With rev-vdW-DF2, we obtain for an ordered monolayer of the phosphonic acid C11H23O3P (R-PO(OH)2 → RPO3H* + ½ H2, R = undec-10-enyl) on pristine Pt(111) (4.28 molecules per nm², 2 per cell) (remark: not checked against measurements) a monolayer formation energy per molecule from the uncoated substrate and the vapor (negative values favorable) of -1.59 eV, a SAM formation energy per area vs the unfunctionalized surface and gas-phase precursor (favorable when negative) of -6.8 eV/nm² and a φ (uncoated substrate) of 5.99 eV. Calculations on an ordered monolayer of the sulfonic acid C8H18O3S (R-SO3H → RSO3* + H*, R = octyl, H* on a surface anion) on bare rutile GeO2(110) (4.2 molecules per nm², 3 per cell) with optB88-vdW on rev-vdW-DF2 geometries (remark: not checked against measurements; sensitive to the slab's thickness; not every molecule is bonded to the surface) yield a monolayer formation energy per molecule from the uncoated substrate and the vapor (negative values favorable) of -2.77 eV. Calculations on an ordered monolayer of the amine C10H6F17N (R-NH2 → RNH2*, R = 1H,1H,2H,2H-perfluorodecyl) on bare monoclinic ZrO2(001) (3.73 molecules per nm², 1 per cell) with optB88-vdW on rev-vdW-DF2 geometries (remark: not checked against measurements; the surface may rebuild to a lower form) yield a monolayer formation energy per molecule from the uncoated substrate and the vapor (negative values favorable) of -2.56 eV. Calculations on an ordered monolayer of the phosphonic acid C6H7O3P (R-PO(OH)2 → RPO3H* + H*, R = phenyl, H* on a surface anion) on bare α-Al2O3(1-102) (2.74 molecules per nm², 2 per cell) with rev-vdW-DF2 (remark: not checked against measurements; protons moved, so the layer isn't quite the equation's product) yield a monolayer formation energy per molecule from the uncoated substrate and the vapor (negative values favorable) of -4.32 eV and a SAM formation energy per area vs the unfunctionalized surface and gas-phase precursor (favorable when negative) of -11.8 eV/nm². Calculations on an ordered monolayer of the phosphonic acid C11H25O3P (R-PO(OH)2 → RPO3H* + H*, R = undecyl, H* on a surface anion) on bare GaN(10-10) (4.06 molecules per nm², 2 per cell) with r2SCAN+rVV10 on rev-vdW-DF2 geometries (remark: not checked against measurements; protons moved, so the layer isn't quite the equation's product) yield a monolayer formation energy per molecule from the uncoated substrate and the vapor (negative values favorable) of -5.45 eV. Calculations on an ordered monolayer of the carboxylic acid C12H24O3 (R-COOH → RCOO* + H*, R = 11-hydroxyundecyl, H* on a surface anion) on clean rutile TiO2(110) slab (3.49 molecules per nm², 2 per cell) with r2SCAN+rVV10 on rev-vdW-DF2 geometries (remark: not checked against measurements; sensitive to the slab's thickness) yield a monolayer formation energy per molecule from the uncoated substrate and the vapor (negative values favorable) of -2.75 eV. With optB88-vdW on rev-vdW-DF2 geometries, we obtain for an ordered monolayer of the alcohol C8H18O (R-OH → RO* + ½ H2, R = octyl) on bare Ta(110) (5.21 molecules per nm², 2 per cell) (remark: not checked against measurements) a monolayer formation energy per molecule from the uncoated substrate and the vapor (negative values favorable) of -2.97 eV. Calculations on an ordered monolayer of the aminosilane C11H19NSi (O-H* + R-SiMe2(NMe2) → O-SiMe2R* + HNMe2, R = benzyl) on fully OH-capped 4H-SiC(0001) surface, one OH per topmost Si (3.05 molecules per nm², 2 per cell) with r2SCAN+rVV10 on rev-vdW-DF2 geometries (remark: not checked against measurements; on the hexagonally stacked one of this polytype's two terraces) yield a monolayer formation energy per molecule from the uncoated substrate and the vapor (negative values favorable) of -0.60 eV. With rev-vdW-DF2, we obtain for an ordered monolayer of the amine C6H7N (R-NH2 → RNH2*, R = phenyl) on pristine Pd(111) (3.81 molecules per nm², 2 per cell) (remark: not checked against measurements; r2SCAN+rVV10's magnetism here may be an artefact) a monolayer formation energy per molecule from the uncoated substrate and the vapor (negative values favorable) of -1.19 eV, a SAM formation energy per area vs the unfunctionalized surface and gas-phase precursor (favorable when negative) of -4.5 eV/nm² and a φ (uncoated substrate) of 5.58 eV. With BEEF-vdW on rev-vdW-DF2 geometries, we obtain for an ordered monolayer of the phosphonic acid C18H39O3P (R-PO(OH)2 → RPO3* + H2, R = octadecyl) on pristine Ir(111) (4.49 molecules per nm², 2 per cell) (remark: not checked against measurements; a thicker slab probably binds a little more strongly) a monolayer formation energy per molecule from the uncoated substrate and the vapor (negative values favorable) of -1.39 eV. With optB88-vdW on rev-vdW-DF2 geometries, we obtain for an ordered monolayer of the carboxylic acid C12H22O2 (R-COOH → RCOO* + ½ H2, R = undec-10-enyl) on pristine Rh(111) (5.36 molecules per nm², 1 per cell) (remark: not checked against measurements) a monolayer formation energy per molecule from the uncoated substrate and the vapor (negative values favorable) of -2.08 eV. With rev-vdW-DF2, we obtain for an ordered monolayer of the silanetriol C12H28O3Si (O-H* + R-Si(OH)3 → O-Si(OH)2R* + H2O, R = dodecyl) on Si(111), with one OH on each top Si atom (3.91 molecules per nm², 2 per cell) (remark: not checked against measurements; the silanes aren't cross-linked) a monolayer formation energy per molecule from the uncoated substrate and the vapor (negative values favorable) of -1.77 eV and a SAM formation energy per area vs the unfunctionalized surface and gas-phase precursor (favorable when negative) of -6.9 eV/nm². With BEEF-vdW on rev-vdW-DF2 geometries, we obtain for an ordered monolayer of the sulfonic acid C12H26O3S (R-SO3H → RSO3* + H*, R = dodecyl, H* on a surface anion) on bare tetragonal SrTiO3(001), SrO-ended (4.95 molecules per nm², 3 per cell) (remark: not checked against measurements) a monolayer formation energy per molecule from the uncoated substrate and the vapor (negative values favorable) of -2.95 eV. With rev-vdW-DF2, we obtain for an ordered monolayer of the phosphonic acid C6H6F9O3P (R-PO(OH)2 → RPO3H* + H*, R = 1H,1H,2H,2H-perfluorohexyl, H* on a surface anion) on bare m-HfO2(001) surface (2.53 molecules per nm², 2 per cell) (remark: not checked against measurements; the surface may rebuild to a lower form; protons moved, so the layer isn't quite the equation's product; includes a rearrangement of the surface) a monolayer formation energy per molecule from the uncoated substrate and the vapor (negative values favorable) of -4.23 eV and a SAM formation energy per area vs the unfunctionalized surface and gas-phase precursor (favorable when negative) of -10.7 eV/nm². Calculations on an ordered monolayer of the thiol C18H38S (R-SH → RS* + ½ H2, R = octadecyl) on pristine Ni(111) (3.85 molecules per nm², 1 per cell) with rev-vdW-DF2 (remark: not checked against measurements) yield a monolayer formation energy per molecule from the uncoated substrate and the vapor (negative values favorable) of -3.10 eV, a SAM formation energy per area vs the unfunctionalized surface and gas-phase precursor (favorable when negative) of -11.9 eV/nm² and a φ (uncoated substrate) of 5.38 eV. With rev-vdW-DF2, we obtain for an ordered monolayer of the thiol C6HF5S (R-SH → RS* + ½ H2, R = pentafluorophenyl) on pristine Ru(0001) (3.17 molecules per nm², 2 per cell) (remark: not checked against measurements; a ring has leant over, and binds through its carbons) a monolayer formation energy per molecule from the uncoated substrate and the vapor (negative values favorable) of -2.62 eV and a SAM formation energy per area vs the unfunctionalized surface and gas-phase precursor (favorable when negative) of -8.3 eV/nm².